First-principles data

According to r2SCAN meta-GGA, SnO2 (P42/mnm) with Mo on 6.25% of the Sn sites (1.7×10²¹ cm⁻³) (periodic array of neutral dopants, at the undoped r2SCAN lattice, no spin-orbit coupling) (remark: the same calculation in HSE06 missed its lab check; dopant states pin the Fermi level, so the carrier count is an estimate) has a Burstein–Moss shift of the undoped host at the same electron concentration in the rigid-band approximation of 0.248 eV, a rigid-band conductivity effective mass of the pure host at the same free-electron density of 0.247 mₑ and a ħω_p (unscreened, undoped host in the RBA, equal electron density) of 0.538 eV.

According to r2SCAN meta-GGA, SnO2:W (P42/mnm, 3.12% of Sn sites, [W] = 8.6×10²⁰ cm⁻³) (neutral dopants on a regular lattice, r2SCAN cell of the dopant-free crystal, SOC off) (remark: the same calculation in HSE06 missed its lab check) has a Burstein–Moss shift of the undoped host at the same electron concentration in the rigid-band approximation of 1.279 eV, a rigid-band conductivity effective mass of the pure host at the same free-electron density of 0.377 mₑ and a ħω_p (unscreened, undoped host in the RBA, equal electron density) of 1.78 eV.

At the LAK on r²SCAN geometries level, R3m-phase InGaZnO4 doped on the Zn site at Zr/(Zr + Zn) = 25 at.% (3.1×10²¹ Zr atoms/cm³) (non-SOC calculation, crystal with distinct Ga and Zn layers, ordered array of charge-neutral dopants, undoped lattice constants from r2SCAN) (remark: the same calculation in HSE06 missed its lab check) shows a Burstein–Moss shift of the undoped host at the same electron concentration in the rigid-band approximation of 2.670 eV, a rigid-band conductivity effective mass of the pure host at the same free-electron density of 0.780 mₑ and a ħω_p (unscreened, undoped host in the RBA, equal electron density) of 3.29 eV.

At the TASK on r²SCAN geometries level, InAs (F-43m) with a substitutional tin concentration of 1.1×10²¹ cm⁻³ (6.25% of the indium sublattice) (without spin-orbit coupling, r2SCAN+rVV10 cell size and shape kept as before doping, periodically spaced neutral dopants) (remark: the same calculation in HSE06 missed its lab check; the sampled k-points may miss some valleys) shows an increase in the optical gap ΔEg,opt (undoped host, equal electron density in jellium) of 1.499 eV, an electron optical effective mass (undoped host, same electron concentration, jellium background) of 0.272 mₑ and an unscreened plasma energy Ep of the undoped host with an equal conduction-electron density on a uniform positive background of 2.38 eV.

According to HSE06 on r²SCAN geometries, GaN (space group P63mc) doped with 2.7×10²¹ cm⁻³ Mg (6.25% of the Ga sublattice) (neutral dopants on a regular lattice, r2SCAN cell of the dopant-free crystal, SOC off) (remark: this method missed its lab check) has a band-filling shift of the absorption edge for as many holes in the rigid bands of the dopant-free host of 0.499 eV, a rigid-band m*_opt of the dopant-free host at matched hole concentration of 1.36 mₑ and an unscreened plasmon energy of the undoped host at matched hole density in the rigid-band approximation (RBA) of 1.67 eV.

According to TASK on r²SCAN geometries, In2O3 (Ia-3) with Hf on 6.25% of the In sites (1.9×10²¹ cm⁻³) (periodic array of neutral dopants, site beside 6 O, at the undoped r2SCAN lattice, site symmetry 2, no spin-orbit coupling) (remark: the same calculation in HSE06 missed its lab check; another form is close in energy, and other methods may prefer it) has a Burstein–Moss shift of the undoped host at the same electron concentration in the rigid-band approximation of 1.623 eV, a rigid-band conductivity effective mass of the pure host at the same free-electron density of 0.461 mₑ and a ħω_p (unscreened, undoped host in the RBA, equal electron density) of 2.39 eV.

At the LAK on r²SCAN geometries level, Ta-substituted R3m InGaZnO4 (In-site fraction 6.25%, dopant density 7.7×10²⁰ cm⁻³) (non-SOC calculation, crystal with distinct Ga and Zn layers, ordered array of charge-neutral dopants, undoped lattice constants from r2SCAN) (remark: the same calculation in HSE06 missed its lab check) shows a Burstein–Moss shift of the undoped host at the same electron concentration in the rigid-band approximation of 1.409 eV, a rigid-band conductivity effective mass of the pure host at the same free-electron density of 0.497 mₑ and a ħω_p (unscreened, undoped host in the RBA, equal electron density) of 2.06 eV.

According to HSE06 on r²SCAN geometries, bulk Ge (Fd-3m) containing P_Ge defects at a site fraction of 1.85% (8.1×10²⁰ cm⁻³) (neutral dopants in a periodic supercell, undoped r2SCAN lattice parameters, without SOC, CBM taken at L) (remark: this method missed its lab check; the sampled k-points may miss some valleys) has an increase in the optical gap ΔEg,opt (undoped host, equal electron density in jellium) of 0.474 eV, an electron optical effective mass (undoped host, same electron concentration, jellium background) of 0.175 mₑ and an unscreened plasma energy Ep of the undoped host with an equal conduction-electron density on a uniform positive background of 2.53 eV.

According to LAK on r²SCAN geometries, InP (F-43m) with Si on 6.25% of the In sites (1.2×10²¹ cm⁻³) (periodic array of neutral dopants, at the undoped r2SCAN+rVV10 lattice, no spin-orbit coupling) (remark: the same calculation in HSE06 missed its lab check) has a Burstein–Moss shift of the undoped host at the same electron concentration in the rigid-band approximation of 1.008 eV, a rigid-band conductivity effective mass of the pure host at the same free-electron density of 0.326 mₑ and a ħω_p (unscreened, undoped host in the RBA, equal electron density) of 2.28 eV.

According to LAK on r²SCAN geometries, bulk InAs (F-43m) in which 1.56% of the arsenic sites are occupied by germanium (impurity density 2.8×10²⁰ cm⁻³) (without spin-orbit coupling, r2SCAN+rVV10 cell size and shape kept as before doping, periodically spaced neutral dopants) (remark: the same calculation in HSE06 missed its lab check) has an absorption-edge blueshift of 0.185 eV, a hole conductivity effective mass of 0.518 mₑ and a bare free-carrier plasmon energy of 0.860 eV.

At the TASK on r²SCAN geometries level, ZnO (P63mc) with Y on 2.78% of the Zn sites (1.2×10²¹ cm⁻³) (periodic array of neutral dopants, at the undoped r2SCAN lattice, no spin-orbit coupling) (remark: the same calculation in HSE06 missed its lab check) shows a Burstein–Moss shift of the undoped host at the same electron concentration in the rigid-band approximation of 1.281 eV, a rigid-band conductivity effective mass of the pure host at the same free-electron density of 0.460 mₑ and a ħω_p (unscreened, undoped host in the RBA, equal electron density) of 1.88 eV.

According to LAK on r²SCAN geometries, InGaZnO4 (R3m) with Sn on 4% of the In sites (4.9×10²⁰ cm⁻³) (crystal with Ga and Zn in separate layers, periodic array of neutral dopants, at the undoped r2SCAN lattice, no spin-orbit coupling) (remark: the same calculation in HSE06 missed its lab check) has a Burstein–Moss shift of the undoped host at the same electron concentration in the rigid-band approximation of 0.766 eV, a rigid-band conductivity effective mass of the pure host at the same free-electron density of 0.359 mₑ and a ħω_p (unscreened, undoped host in the RBA, equal electron density) of 1.37 eV.

At the LAK on r²SCAN geometries level, bulk InAs (F-43m) in which 3.7% of the arsenic sites are occupied by selenium (impurity density 6.6×10²⁰ cm⁻³) (without spin-orbit coupling, r2SCAN+rVV10 cell size and shape kept as before doping, periodically spaced neutral dopants) (remark: the same calculation in HSE06 missed its lab check; the sampled k-points may miss some valleys) shows an increase in the optical gap ΔEg,opt (undoped host, equal electron density in jellium) of 1.323 eV, an electron optical effective mass (undoped host, same electron concentration, jellium background) of 0.253 mₑ and an unscreened plasma energy Ep of the undoped host with an equal conduction-electron density on a uniform positive background of 1.90 eV.

At the HSE06 on r²SCAN geometries level, bulk GaAs (F-43m) in which 3.7% of the gallium sites are occupied by magnesium (impurity density 8.1×10²⁰ cm⁻³) (neutral dopants on a regular lattice, r2SCAN cell of the dopant-free crystal, SOC off) (remark: this method missed its lab check) shows an absorption-edge blueshift of 0.445 eV, a hole conductivity effective mass of 0.425 mₑ and a bare free-carrier plasmon energy of 1.63 eV.

At the LAK on r²SCAN geometries level, bulk Ge (Fd-3m) containing Bi_Ge defects at a site fraction of 1.85% (8.1×10²⁰ cm⁻³) (neutral dopants in a periodic supercell, undoped r2SCAN lattice parameters, without SOC, CBM taken at L) (remark: the same calculation in HSE06 missed its lab check) shows a Burstein–Moss shift of the undoped host at the same electron concentration in the rigid-band approximation of 0.397 eV, a rigid-band conductivity effective mass of the pure host at the same free-electron density of 0.188 mₑ and a ħω_p (unscreened, undoped host in the RBA, equal electron density) of 2.44 eV.

At the TASK on r²SCAN geometries level, bulk Ge (Fd-3m) containing Tl_Ge defects at a site fraction of 0.781% (3.4×10²⁰ cm⁻³) (neutral dopants in a periodic supercell, undoped r2SCAN lattice parameters, without SOC, CBM taken at L) (remark: the same calculation in HSE06 missed its lab check) shows an absorption-edge blueshift of 0.349 eV, a hole conductivity effective mass of 0.261 mₑ and a bare free-carrier plasmon energy of 1.34 eV.

According to TASK on r²SCAN geometries, InAs (F-43m) with a substitutional magnesium concentration of 1.1×10²¹ cm⁻³ (6.25% of the indium sublattice) (without spin-orbit coupling, r2SCAN+rVV10 cell size and shape kept as before doping, periodically spaced neutral dopants) (remark: the same calculation in HSE06 missed its lab check) has an absorption-edge blueshift of 0.745 eV, a hole conductivity effective mass of 0.515 mₑ and a bare free-carrier plasmon energy of 1.72 eV.

According to LAK on r²SCAN geometries, InP (F-43m) with Ge on 6.25% of the P sites (1.2×10²¹ cm⁻³) (periodic array of neutral dopants, at the undoped r2SCAN+rVV10 lattice, no spin-orbit coupling) (remark: the same calculation in HSE06 missed its lab check) has a band-filling shift of the absorption edge for as many holes in the rigid bands of the dopant-free host of 0.461 eV, a rigid-band m*_opt of the dopant-free host at matched hole concentration of 0.575 mₑ and an unscreened plasmon energy of the undoped host at matched hole density in the rigid-band approximation (RBA) of 1.71 eV.

According to LAK on r²SCAN geometries, InGaZnO4 (R3m) with Al on 11.1% of the Zn sites (1.4×10²¹ cm⁻³) (crystal with Ga and Zn in separate layers, periodic array of neutral dopants, at the undoped r2SCAN lattice, no spin-orbit coupling) (remark: the same calculation in HSE06 missed its lab check) has a Burstein–Moss shift of the undoped host at the same electron concentration in the rigid-band approximation of 1.323 eV, a rigid-band conductivity effective mass of the pure host at the same free-electron density of 0.466 mₑ and a ħω_p (unscreened, undoped host in the RBA, equal electron density) of 2.01 eV.

According to LAK on r²SCAN geometries, GaAs (F-43m) with Zn on 6.25% of the Ga sites (1.4×10²¹ cm⁻³) (periodic array of neutral dopants, at the undoped r2SCAN lattice, no spin-orbit coupling) (remark: the same calculation in HSE06 missed its lab check) has a band-filling shift of the absorption edge for as many holes in the rigid bands of the dopant-free host of 0.627 eV, a rigid-band m*_opt of the dopant-free host at matched hole concentration of 0.453 mₑ and an unscreened plasmon energy of the undoped host at matched hole density in the rigid-band approximation (RBA) of 2.05 eV.

According to LAK on r²SCAN geometries, R3m-phase InGaZnO4 doped on the Ga site at Ti/(Ti + Ga) = 11.1 at.% (1.4×10²¹ Ti atoms/cm³) (non-SOC calculation, crystal with distinct Ga and Zn layers, ordered array of charge-neutral dopants, undoped lattice constants from r2SCAN) (remark: the same calculation in HSE06 missed its lab check) has a Burstein–Moss shift of the undoped host at the same electron concentration in the rigid-band approximation of 1.323 eV, a rigid-band conductivity effective mass of the pure host at the same free-electron density of 0.466 mₑ and a ħω_p (unscreened, undoped host in the RBA, equal electron density) of 2.01 eV.

At the TASK on r²SCAN geometries level, ZnO (P63mc) with Ge on 1.39% of the Zn sites (5.9×10²⁰ cm⁻³) (periodic array of neutral dopants, at the undoped r2SCAN lattice, no spin-orbit coupling) (remark: the same calculation in HSE06 missed its lab check) shows a Burstein–Moss shift of the undoped host at the same electron concentration in the rigid-band approximation of 1.281 eV, a rigid-band conductivity effective mass of the pure host at the same free-electron density of 0.460 mₑ and a ħω_p (unscreened, undoped host in the RBA, equal electron density) of 1.88 eV.

According to TASK on r²SCAN geometries, R3m-phase InGaZnO4 doped on the Ga site at Ti/(Ti + Ga) = 25 at.% (3.1×10²¹ Ti atoms/cm³) (non-SOC calculation, crystal with distinct Ga and Zn layers, ordered array of charge-neutral dopants, undoped lattice constants from r2SCAN) (remark: the same calculation in HSE06 missed its lab check; dopant states pin the Fermi level, so the carrier count is an estimate) has a Burstein–Moss shift of the undoped host at the same electron concentration in the rigid-band approximation of 1.173 eV, a rigid-band conductivity effective mass of the pure host at the same free-electron density of 0.450 mₑ and a ħω_p (unscreened, undoped host in the RBA, equal electron density) of 1.91 eV.

According to r2SCAN meta-GGA, bulk InAs (F-43m) in which 3.7% of the arsenic sites are occupied by tellurium (impurity density 6.6×10²⁰ cm⁻³) (without spin-orbit coupling, r2SCAN+rVV10 cell size and shape kept as before doping, periodically spaced neutral dopants) (remark: the same calculation in HSE06 missed its lab check) has a Burstein–Moss shift of the undoped host at the same electron concentration in the rigid-band approximation of 1.449 eV, a rigid-band conductivity effective mass of the pure host at the same free-electron density of 0.239 mₑ and a ħω_p (unscreened, undoped host in the RBA, equal electron density) of 1.95 eV.

At the r2SCAN meta-GGA level, bulk Ge (Fd-3m) containing Bi_Ge defects at a site fraction of 0.463% (2.0×10²⁰ cm⁻³) (neutral dopants in a periodic supercell, undoped r2SCAN lattice parameters, without SOC, CBM taken at L) (remark: the same calculation in HSE06 missed its lab check) shows a Burstein–Moss shift of the undoped host at the same electron concentration in the rigid-band approximation of 0.300 eV, a rigid-band conductivity effective mass of the pure host at the same free-electron density of 0.135 mₑ and a ħω_p (unscreened, undoped host in the RBA, equal electron density) of 1.44 eV.

At the r2SCAN meta-GGA level, InAs (F-43m) with Mg on 3.12% of the In sites (5.6×10²⁰ cm⁻³) (periodic array of neutral dopants, at the undoped r2SCAN+rVV10 lattice, no spin-orbit coupling) (remark: the same calculation in HSE06 missed its lab check) shows an absorption-edge blueshift of 0.464 eV, a hole conductivity effective mass of 0.488 mₑ and a bare free-carrier plasmon energy of 1.25 eV.

At the LAK on r²SCAN geometries level, InAs (F-43m) with C on 6.25% of the As sites (1.1×10²¹ cm⁻³) (periodic array of neutral dopants, at the undoped r2SCAN+rVV10 lattice, no spin-orbit coupling) (remark: the same calculation in HSE06 missed its lab check) shows a band-filling shift of the absorption edge for as many holes in the rigid bands of the dopant-free host of 0.534 eV, a rigid-band m*_opt of the dopant-free host at matched hole concentration of 0.516 mₑ and an unscreened plasmon energy of the undoped host at matched hole density in the rigid-band approximation (RBA) of 1.72 eV.

According to LAK on r²SCAN geometries, bulk InAs (F-43m) in which 3.7% of the indium sites are occupied by magnesium (impurity density 6.6×10²⁰ cm⁻³) (without spin-orbit coupling, r2SCAN+rVV10 cell size and shape kept as before doping, periodically spaced neutral dopants) (remark: the same calculation in HSE06 missed its lab check) has an absorption-edge blueshift of 0.436 eV, a hole conductivity effective mass of 0.513 mₑ and a bare free-carrier plasmon energy of 1.33 eV.

At the TASK on r²SCAN geometries level, Ge (Fd-3m) with As on 3.12% of the Ge sites (1.4×10²¹ cm⁻³) (periodic array of neutral dopants, at the undoped r2SCAN lattice, no spin-orbit coupling, conduction band edge taken at L) (remark: the same calculation in HSE06 missed its lab check; the sampled k-points may miss some valleys) shows an increase in the optical gap ΔEg,opt (undoped host, equal electron density in jellium) of 0.659 eV, an electron optical effective mass (undoped host, same electron concentration, jellium background) of 0.193 mₑ and an unscreened plasma energy Ep of the undoped host with an equal conduction-electron density on a uniform positive background of 3.12 eV.

At the LAK on r²SCAN geometries level, GaN (space group P63mc) doped with 2.7×10²¹ cm⁻³ Zn (6.25% of the Ga sublattice) (neutral dopants on a regular lattice, r2SCAN cell of the dopant-free crystal, SOC off) (remark: the same calculation in HSE06 missed its lab check) shows a band-filling shift of the absorption edge for as many holes in the rigid bands of the dopant-free host of 0.480 eV, a rigid-band m*_opt of the dopant-free host at matched hole concentration of 1.45 mₑ and an unscreened plasmon energy of the undoped host at matched hole density in the rigid-band approximation (RBA) of 1.61 eV.

At the r2SCAN meta-GGA level, bulk GaAs (F-43m) in which 3.7% of the arsenic sites are occupied by silicon (impurity density 8.1×10²⁰ cm⁻³) (neutral dopants on a regular lattice, r2SCAN cell of the dopant-free crystal, SOC off) (remark: the same calculation in HSE06 missed its lab check) shows a band-filling shift of the absorption edge for as many holes in the rigid bands of the dopant-free host of 0.471 eV, a rigid-band m*_opt of the dopant-free host at matched hole concentration of 0.413 mₑ and an unscreened plasmon energy of the undoped host at matched hole density in the rigid-band approximation (RBA) of 1.65 eV.

At the HSE06 on r²SCAN geometries level, ZnO (P63mc) with Sb on 2.78% of the Zn sites (1.2×10²¹ cm⁻³) (periodic array of neutral dopants, at the undoped r2SCAN lattice, site symmetry 3m, no spin-orbit coupling) (remark: this method missed its lab check; another form is close in energy, and other methods may prefer it) shows a Burstein–Moss shift of the undoped host at the same electron concentration in the rigid-band approximation of 1.320 eV, a rigid-band conductivity effective mass of the pure host at the same free-electron density of 0.447 mₑ and a ħω_p (unscreened, undoped host in the RBA, equal electron density) of 1.90 eV.